Computed values

Calculations on Bi1 Ca1 Cu1 (P4/nmm, tetragonal) with WC yield an enthalpy of formation of -0.51 eV atom⁻¹. With PBEsol, we obtain for Cu7 Ti1 (Fm-3m, cubic) a volume of 12.1 Å^3/atom.